First-principles data

At the PBEsol level, Cu5NiSn2 in Amm2 shows a D(E) averaged from about 0.2 eV below to about 0.2 eV above E_F of 0.395 states/eV per atom.